First-principles data

r2SCAN gives Mo diffusion by exchange with a vacancy in Ni$_2$Si (dinickel silicide) [Pnma] (Ni-site species + V_Ni pair, cell setting with b < a < c) a net Bader charge of the Mo atom in the transition state of 0.40 e, a Mo magnetic moment at the saddle point of 0 μB, a relaxation volume ΔV$_{rel}$ at the transition state of 7.6 Å3, a minimum Mo-Si distance at the transition state of 2.39 Å and a minimum Mo-Ni distance at the transition state of 2.60 Å.

HSE06 predicts that a Pd atom occupying an Al lattice site (Pd$_\text{Al}$) in rhombohedral lanthanum aluminate (using elemental reference phases for the atomic chemical potentials) (remark: a hybrid suits this metal reservoir poorly; not checked against measurements) has a formation energy (E$_F$ = E$_g$/2) of 8.45 eV, a lowest-formation-energy charge state at midgap of 0.00 e, a defect formation energy at the valence band maximum (q = +1) of 5.82 eV, a defect formation energy at the valence band maximum (q = 0) of 8.45 eV, a defect formation energy at the valence band maximum (q = -1) of 11.40 eV and a defect formation energy at the valence band maximum (q = -3) of 19.88 eV.

r2SCAN predicts that a B–B defect pair (B$_\text{Mg}$–B$_\text{Mg}$) in B1 magnesium oxide (charge +2, Ci symmetry, local vibrational mode: the 2nd highest of 8, shared by the defect's B and B) (remark: its lab check passed, but had no case like this) has a ν$_{harm}$ of 1211 1/cm and a harmonic LVM frequency with the defect's B pair as ¹⁰B–¹⁰B instead of ¹¹B–¹¹B of 1255 1/cm.

DD-PBE0 on HSE06 geometries predicts that antisite Si on the C sublattice (Si$_\text{C}$) in 3C-silicon carbide [F-43m] (3C polytype, charge +1, spin 1/2, about Cs symmetry, nucleus: Si with 3 C at 1.87 to 1.88 Å and 1 Si at 2.16 Å, 2.16 Å from the atom with the most spin) has an integrated spin magnetization in the atom's Voronoi volume of 0.008 electrons.

r2SCAN + Landauer transport gives Ag at a (10-13)[1-210] STGB in hcp Ru (solute in place of Ru, solute density per area 4.5 nm⁻²) (remark: this method missed its lab check on pure metals' clean boundaries; may not be converged) a change in specific resistance relative to the clean grain boundary of 0.2 fΩ m², an area-normalized resistance of 0.519 fΩ m², a mean probability of electron backscattering at the interface of 47.7 % and a Landauer G/A of 0.9202 ×10¹⁵ S/m².

HISS predicts that an O vacancy near the interface of amorphous La2O3 on amorphous SiO2 (6.0 Å into the amorphous SiO2 from interface 1) (remark: one site in one model; one charge is only metastable; the same calculation in HSE06 missed its lab check) has an E(0/-1) − E$_V$, with E$_V$ of amorphous La$_2$O$_3$ of 6.92 eV and an E(0/-2) − E$_V$, with E$_V$ of amorphous La$_2$O$_3$ of 5.95 eV.

PBE0-D3(BJ)/SMD//B3LYP-D4 predicts that Si-O bond breaking by OH⁻(aq) in SiO$_2$ modeled as a SiF$_3$-OSi(OH)$_3$ cluster (with 2 extra explicit water molecules and 1 M etchant, via an associative route) (remark: this method missed its lab check; in ωB97M-V/SMD it lies below a neighboring minimum, so is no barrier from that side) has a G$_{rel}$(TS2) at 25 °C (Si–O bond making, isolated reactants = 0) of -53.0 kJ mol⁻¹.

TASK predicts that a Si dangling bond (backed by three C) with B in place of the Si near the interface of SiO2 on the polar faces of 4H-SiC (model 3) (0.7 Å deep in 4H-SiC, interface 1, Si-face (0001) 4H-SiC/SiO$_2$) (remark: one site in one model; shallow levels aren't counted) has a lowest-formation-energy charge state with the Fermi level at the valence band edge of 4H-SiC of 0.00 e and an equilibrium charge state at E$_F$ = E$_C$ in 4H-SiC of -1 e.

r2SCAN+rVV10 on rev-vdW-DF2 geometries gives an ordered monolayer of the phosphonic acid C10H6F17O3P (R-PO(OH)2 → RPO3H* + H*, R = 1H,1H,2H,2H-perfluorodecyl, H* on a surface anion) on bare (001) surface of the monoclinic polymorph of ZrO$_2$ (2.48 molecules/nm², 2 per cell) (remark: not checked against measurements; the surface may rebuild to a lower form; protons moved, so the layer isn't quite the equation's product; includes a rearrangement of the surface) an average reaction energy per adsorbate (uncoated surface and gas as reference, negative = favourable) of -4.89 eV.

harmonic transition-state theory on optB88-vdW//rev-vdW-DF2 gives the Langmuir–Hinshelwood step MoF$_6$* + B* → MoF$_5$* + BF* on the (321) surface of Mo precovered with 16.2 B per nm² (in-plane cell area 1.11 nm²) (remark: the same calculation in rev-vdW-DF2 missed its lab check on clean surfaces' barriers; the search may have missed a lower arrangement of the layer; may be too fast, as any rise to the separated fragments isn't counted) a log10(k$_f$/s⁻¹) at 200 °C, per site at unit coverages of 0.6, a log10(k$_f$/s⁻¹) at 300 °C, per site at unit coverages of 2.9 and a log10(k$_f$/s⁻¹) at 400 °C, per site at unit coverages of 4.5.

ωB97X-D3(BJ) predicts that the reactant complex of the gas-phase abstraction Cu(Me-amd) + O → Cu(CH3NC(CH2)NCH3) + OH (triplet; Me-amd: N,N'-dimethylacetamidinate) has an interatomic distance R(C-H) for the bond cleaved during the reaction of 1.10 Å, a Mayer bond index of the C-H bond that the reaction cleaves of 0.94, a r_O–H (bond formed during the reaction) of 6.11 Å and a Mayer bond order (MBO) of the O–H bond created during the reaction of 0.00.

HSE06 predicts that a N atom occupying a S lattice site (N$_\text{S}$) in zinc-blende ZnS [F-43m] (remark: not converged with the cell's size; a lower state may be missing; the host's gap may be too narrow; not checked against measurements) has an acceptor ionization energy (-/0) of 0.28 eV and a transition level ε(-/0) measured down from the CBM of 3.10 eV.

r2SCAN+rVV10 gives wurtzite GaN co-doped with Ca (16.7% of cation sites) and Hf (16.7% of cation sites) ((0001) film, 0% biaxial strain, one Ga$_{32}$Ca$_8$Hf$_8$N$_{48}$ SQS, lowest-barrier unconstrained switching path found, 48 f.u.) a V/N$_{cation}$ at the transition state of 25.90 Å3, an axial ratio c/a at the transition state of 1.594 and a calculated energy gap (at the transition state) of 1.66 eV.

PBEsol on HSE06 geometries predicts that a Ta atom occupying an Al lattice site (Ta$_\text{Al}$) in wurtzite aluminum nitride (charge -1, spin 3/2, about Cs symmetry, nucleus: N with 4 Al at 1.85 to 1.91 Å, 3.53 Å from the atom with the most spin) (remark: sensitive to the k-mesh) has an isotropic hyperfine parameter A$_{iso}$ of ¹⁴N of 12.6 MHz, a ¹⁴N anisotropic hyperfine constant b (A∥ = a + 2b) of 0.80 MHz, a ¹⁴N nuclear quadrupole coupling constant of -0.18 MHz and an integrated spin magnetization in the atom's Voronoi volume of 0.073 electrons.

r2SCAN on HSE06 geometries predicts that a Li–Ba defect pair (Li$_\text{i}$–Ba$_\text{Hf}$) in m-hafnium oxide (charge 0, spin 1/2, about C1 symmetry, nucleus: O with 1 Li at 1.96 Å, 2 Hf at 2.00 to 2.09 Å, 1 O at 2.06 Å and 1 Ba at 2.51 Å, 2.06 Å from the atom with the most spin) (remark: this charge is never the stable one; in a test radical the isotropic part was over 25% off the all-electron value) has an isotropic ¹⁷O hyperfine constant A$_{iso}$ of -83.2 MHz and a ¹⁷O dipolar hyperfine coupling T (A∥ = a$_{iso}$ + 2T) of -60.7 MHz.

r2SCAN+rVV10 gives V/1H-MoTe$_2$ monolayer with one upper-face Te monovacancy (one V atom, no substrate) (adatom site after deposition from below) (remark: this method missed its lab check) a height relative to the layer mid-plane (negative below) of -3.25 Å.

r2SCAN+rVV10 gives polar orthorhombic (Pca21) ZrO2 with Se on 1.56% of the anion sites (stress-free, Zr32O63Se cell, uniform polarization reversal through the tetragonal structure) (remark: the tetragonal structure is distorted) an anion switching displacement relative to the cations (mean) of 0.613 Å and an effective charge of an anion over its travel of -1.96 e.

r2SCAN predicts that La diffusion by exchange with a vacancy in W$_2$C (ditungsten carbide) [P-31m] (W-site substitutional–vacancy pair, vacancy also on the W site) (remark: not checked against measurements) has a solute–vacancy binding energy (positive = attractive) of 2.51 eV.

HSE06 gives Pt on Si's site next to interstitial Li in diamond cubic Si [Fd-3m] (charge -1, spin 1, about Cs symmetry, nucleus: Si with 1 Pt at 2.35 Å, 3 Si at 2.35 to 2.40 Å and 1 Li at 2.69 Å, 2.35 Å from the atom with the most spin, mean of 2 alike) (remark: the ground state is unsure; sensitive to the k-mesh; rough, as it's sensitive to the k-mesh; the isotropic part lacks core polarization) a smallest-magnitude principal value of the ²⁹Si hyperfine tensor of -71.3 MHz, a middle principal silicon-29 HFC value by magnitude of -71.5 MHz and a largest-magnitude principal value of the ²⁹Si hyperfine tensor of -101 MHz.

r2SCAN predicts that the recoil ejection of Pt from the surface of clean Pt(111) surface (kick along the outward normal to the outermost Pt, 9 Pt-Pt bonds to the surface, 0.80 nm² cell at 0 K) (remark: this method missed its lab check on differences between elements' cohesive energies; r2SCAN probably overstates the slab's magnetism) has an energy to remove a neutral Pt atom to infinity without relaxation of 7.06 eV.

HSE06 ΔSCF predicts that an added F atom (bonded to 2 Zn at 2.07 to 2.10 Å and 1 In at 2.10 Å; 2.5 Å into the amorphous InGaZn4O7 from the interface) at an O vacancy with added 2 F (charge 0; 1.3 Å into the amorphous InGaZn4O7 from the interface) in a stack of amorphous HfO$_2$ film on amorphous InGaZn$_4$O$_7$ (remark: atoms' shifts narrowly missed their lab check; one small model of the interface) has a F 1s BE vs. amorphous InGaZn$_4$O$_7$ VBM (calibrated to one measured line) of 682.51 eV.

r2SCAN gives a Be atom occupying a Ta lattice site (Be$_\text{Ta}$) in Ta$_2$AlC [P6$_3$/mmc] (remark: not checked against measurements) a solution energy of Be relative to bulk Be and bulk Ta of 2.37 eV.

HSE06-D3(BJ)//r2SCAN+rVV10 gives the reaction Sb(CH3)3(g) → Sb(CH3)2* + CH3* (dissociative adsorption; Sb(CH3)2 goes to the As atom and CH3 to the In atom) at two bonded surface atoms (bare In and bare As) on clean InAs(110) surface (A = 1.57 nm² per surface cell) (remark: not checked against measurements) an adsorption energy of the reactant before it reacts (negative values mean binding) of -1.29 eV and a reaction energy from separated reactants to product of -1.35 eV.

HSE06 on r2SCAN geometries predicts that Mo-substituted In$_2$O$_3$ (Ia-3, 3.12% of In atoms replaced, dopant density 9.5×10²⁰ cm⁻³) (ordered neutral dopants, site CN = 6 (O neighbors), undoped-host lattice (r2SCAN), site sym. -3, w/o SOC) (remark: this method missed its lab check; another form is close in energy, and other methods may prefer it; other states lie between the host-like edges) has a calculated ΔE$_g$ on doping (host-like band edges) of 0.135 eV.

RPBE ΔSCF on r2SCAN+rVV10 geometries predicts that an N atom (in C4H13N2Si; bonded to 2 C and Si, and to Ti of the surface) of the adsorbed product of the step SiH(NMe2)3 → SiH(NMe2)2* + NMe2* on clean TiN(100) surface (surface coverage 0.86 nm⁻²) (remark: its lab check passed, but had no case like this; the program warned about the relaxation's electronic state; the product may have lower forms; the hole is probably overscreened in this small cell) has a N 1s binding energy (referenced to the Fermi level, calibrated to one measured line) of 399.26 eV and a N 1s core-level shift with respect to the substrate line of 2.04 eV.

optB88-vdW//rev-vdW-DF2 predicts that SiH$_2$Cl$_2$* → SiH$_2$Cl* + Cl* over Si-terminated NiSi$_2$(111) in the presence of 5.2 CH$_2$CHCH$_2$ per nm² (in-plane cell area 1.15 nm²) (remark: the same calculation in rev-vdW-DF2 missed its lab check on clean surfaces' barriers; the layer has a lower arrangement that the search missed; the surface itself rearranges; the layer rearranges into a higher form than its reference, and a lower one may exist; the search may have missed a lower arrangement of the layer; the barrier may be too low, as DFT didn't follow the whole path) has a transition-state energy referenced to the vapor-phase reactant of 1.18 eV.

HSE06 on r2SCAN geometries gives As-doped ZnO (P63mc, 2.78% of Zn sites substituted, 1.2×10²¹ cm⁻³) (q = 0 dopants in a periodic supercell, undoped-host r2SCAN lattice parameters, site symmetry C$_s$, scalar-relativistic) (remark: this method missed its lab check; another form is close in energy, and other methods may prefer it) an E$_F$ − E$_V$ of 3.650 eV, a blue shift of the absorption edge of 1.281 eV, an electron conductivity effective mass of 0.476 mₑ and a ħω_p of 1.85 eV.

transition-state theory with Eckart tunneling on r2SCAN-D4//ωB97X-D3(BJ) predicts that the gas-phase ligand exchange Ir(hfac)(CO)$_2$ + Al(CH$_3$)$_3$ → Ir(CH$_3$)(CO)$_2$ + Al(hfac)(CH$_3$)$_2$ (hfac: hexafluoroacetylacetonate) (remark: not checked against measurements; overstated, as the saddle lies below the reactants; the pair may be trapped as a complex) has a log₁₀ of the second-order rate constant (cm³ molecule⁻¹ s⁻¹) in the infinite-pressure limit at 100 °C of -17.5, a log₁₀ of the second-order rate constant (cm³ molecule⁻¹ s⁻¹) in the infinite-pressure limit at 200 °C of -17.1, a log₁₀ of the second-order rate constant (cm³ molecule⁻¹ s⁻¹) in the infinite-pressure limit at 300 °C of -16.8 and a log₁₀ of the second-order rate constant (cm³ molecule⁻¹ s⁻¹) in the infinite-pressure limit at 400 °C of -16.6.

PBEsol gives (Mg, Si)-codoped Al$_{0.75}$Sc$_{0.25}$N in the rocksalt structure (4.17% and 4.17% of cation sites, respectively) (cell and ions relaxed to zero stress, single Al$_{32}$Sc$_{12}$Si$_2$Mg$_2$N$_{48}$ SQS cell) (remark: the same calculation in r2SCAN+rVV10 missed its lab check) a relative energy (wurtzite phase = 0) of 87.9 meV per formula unit.

r2SCAN gives polar orthorhombic (Pca21) ZrO2 with Al on 6.25% of the cation sites and Ta on 6.25% of the cation sites (clamped to the polar phase's (001) plane at -2% biaxial strain, in its own lowest orientation, one quasi-random Zr28Al2Ta2O64 cell) (remark: not checked against measurements) a shortest lattice parameter of the pseudocubic cell of 4.930 Å, an intermediate pseudocubic lattice parameter of 5.189 Å and a maximum pseudocubic lattice parameter of 5.305 Å.

RPBE on r2SCAN geometries predicts that Pd diffusion by exchange with a vacancy in Re (rhenium) [P6$_3$/mmc] (Re-site substitutional–vacancy pair, vacancy also on the Re site) (remark: the same calculation in r2SCAN missed its lab check on differences between solutes) has an E$_a$ for diffusion, equilibrium c$_v$ of 4.73 eV and an E$_a$ for diffusion at constant c$_v$ of 1.60 eV.

optB86b-vdW on r2SCAN geometries predicts that a Ga atom occupying a N lattice site (Ga$_\text{N}$) in TaN (tantalum nitride) [P-6m2] (Δμ$_i$ ≤ 0 and vacancy E$_f$ ≥ 0 as the only bounds on the rich limits, no limits from other compounds) (remark: not checked against measurements; may not be converged with the cell's size) has a defect formation energy of dissolved Ga, Ta-rich chemical potentials, bulk Ga reference of 5.74 eV and a defect formation energy of dissolved Ga, N-rich chemical potentials, bulk Ga reference of 8.41 eV.